Calculated properties

[DFT (LDA)] Ni [Im-3m]: density of states within about 0.2 eV of the Fermi level = 1.830 states/eV per atom, mean Fermi velocity = 2.917 10⁵ m/s, largest spin moment on one atom = 0.000 μB, energy relative to the fcc structure = 103.9 meV/atom, spin polarisation near the Fermi level = -66.91 %; vs experimental value: Ni (fcc, Fm-3m): ordered moment 0.6 μB (for Ni, 0 K, neutron diffraction)
[DFT-PBEsol] V4P2O [P-6m2]: density of states within about 0.2 eV of the Fermi level = 1.160 states/eV per atom
[PBE+D3(BJ)] ordered FeS0.75Te0.25 [P4mm], +2% biaxial strain in the (001) plane (remark: doubtful): density of states within about 0.2 eV of the Fermi level = 0.621 states/eV per atom, energy relative to the unstrained cell = 7.969 meV/atom, mean in-plane stress, positive in tension = 3.844 GPa
[DFT-PBE] fcc Nb: density of states within about 0.2 eV of the Fermi level = 1.495 states/eV per atom, mean Fermi velocity = 5.106 10⁵ m/s
[RPBE] Hg2SSe [R-3m]: density of states within about 0.2 eV of the Fermi level = 0.499 states/eV per atom, mean Fermi velocity = 4.899 10⁵ m/s
[LAK] Al3N2As [P3m1]: density of states within about 0.2 eV of the Fermi level = 0.116 states/eV per atom
[DFT-PBEsol] NiAuSn8 intermetallic [C222]: density of states within about 0.2 eV of the Fermi level = 0.423 states/eV per atom
[DFT-PBE] Hf4GaAlC2 [P-6m2]: density of states within about 0.2 eV of the Fermi level = 0.295 states/eV per atom
[MS2] NiAs-type NbS: density of states within about 0.2 eV of the Fermi level = 0.645 states/eV per atom, mean Fermi velocity = 5.599 10⁵ m/s
[MS2] iron cobalt nickel boride FeCo2NiB4 [Pm], -1% biaxial strain in the (010) plane (remark: doubtful): density of states within about 0.2 eV of the Fermi level = 0.179 states/eV per atom
[DFT-PBEsol] strontium scandium rhenium oxide Sr2ScReO6 [Fm-3m], +2.25% biaxial strain in the (001) plane, other dimensions held: density of states within about 0.2 eV of the Fermi level = 0.439 states/eV per atom, energy relative to the unstrained cell = 15.13 meV/atom, mean in-plane stress, positive in tension = 8.269 GPa
[DFT-PBE] alpha-Cr (remark: doubtful): density of states within about 0.2 eV of the Fermi level = 0.701 states/eV per atom, mean Fermi velocity = 5.163 10⁵ m/s, shear modulus (Hill average) = 125.7 GPa, Young's modulus (Hill average) = 324.7 GPa, elastic constant C11 = 492.8 GPa, elastic constant C12 = 142.8 GPa; vs experimental value: shear modulus 115.5 GPa (293 K), Young's modulus 279 GPa (300 K, bulk), C11 350 GPa (bcc, single crystal, 298 K), C12 67.8 GPa (bcc, single crystal, 298 K)
[DFT (r2SCAN)] Zr2Au3In3 intermetallic [Amm2]: density of states within about 0.2 eV of the Fermi level = 0.497 states/eV per atom
[DFT-PBE] CoLaO2S [Pmm2]: density of states within about 0.2 eV of the Fermi level = 0.593 states/eV per atom, spin polarisation near the Fermi level = -20.74 %, largest spin moment on one atom = 0.369 μB
[DFT-PBE] ordered Sn0.125Si0.375Ge0.5 [R3m]: density of states within about 0.2 eV of the Fermi level = 0.054 states/eV per atom
[DFT-PBEsol] ZrTa2 intermetallic [I4/mmm], +1.5% uniaxial strain along [001]: density of states within about 0.2 eV of the Fermi level = 1.279 states/eV per atom, energy relative to the unstrained cell = 1.822 meV/atom, uniaxial stress, positive in tension = 1.932 GPa
[DFT (LDA)] niobium tungsten oxide NbWO4 [I-4m2]: density of states within about 0.2 eV of the Fermi level = 0.229 states/eV per atom
[DFT-PBEsol] ordered CuGa1.5Al1.5 [P-4m2]: density of states within about 0.2 eV of the Fermi level = 0.347 states/eV per atom
[DFT-PBEsol] Ag5CuSn2 intermetallic [Pmm2], -0.75% uniaxial strain along [100]: density of states within about 0.2 eV of the Fermi level = 0.276 states/eV per atom, energy relative to the unstrained cell = 0.415 meV/atom, uniaxial stress, positive in tension = -0.787 GPa
[DFT-PBEsol] B2 AuY [Pm-3m]: density of states within about 0.2 eV of the Fermi level = 0.607 states/eV per atom, mean Fermi velocity = 6.101 10⁵ m/s, melting point = 1827 K; vs experimental value: melting point 1873 K (B2)
[WC] Li5InP [P4/mmm], on the lattice of Pd5InP: density of states within about 0.2 eV of the Fermi level = 0.466 states/eV per atom
[WC] CrB-type VB [Cmcm], +0.75% biaxial strain in the (001) plane: density of states within about 0.2 eV of the Fermi level = 0.312 states/eV per atom, mean Fermi velocity = 3.859 10⁵ m/s
[DFT-PBE] ordered Sn0.5Ge0.5 [Pmma], +0.75% shear strain between [100] and [010] (remark: doubtful): density of states within about 0.2 eV of the Fermi level = 0.115 states/eV per atom
[DFT-PBE] HfZr3C4 [P4/mmm], +0.5% biaxial strain in the (001) plane: density of states within about 0.2 eV of the Fermi level = 0.146 states/eV per atom